We ran SevenNet-0 (machine-learned potential) on tetragonal Mo-Co-Al compound MoCo2Al3 in P4/mmm (remark: doubtful: it relaxed to a cell whose proportions differ from the given one's by over 8%) and found that its cell volume per atom is 13.0 Å3/atom.